Calculated properties

Calculations on carbon ditelluride (CTe₂) (I4̄2d) with r2SCAN+rVV10 yield an energy of formation of 0.94 eV per atom. Calculations on LiPr2NbO6 (P21/c) with DFT (r2SCAN) yield an energy of formation of -3.27 eV per atom. Calculations on Ca₃AlN (Pm3̄m) with DFT (r2SCAN) yield an energy of formation of -0.59 eV per atom. Calculations on ThSnGe (Cmcm) with r2SCAN+rVV10 yield an energy of formation of -0.68 eV per atom. Calculations on Ba3Sb2O6 (P-1) with hybrid DFT (HSE06) yield an energy of formation of -2.23 eV per atom. Calculations on zirconium (Zr) (Fm3̄m) with DFT (r2SCAN) yield an energy of formation of 0.07 eV per atom. Calculations on GdCd3 (P63/mmc) with DFT (r2SCAN) yield an energy of formation of -0.30 eV per atom. Calculations on Na3ZnF6 (P21/c) with r2SCAN+rVV10 yield an energy of formation of -2.61 eV per atom.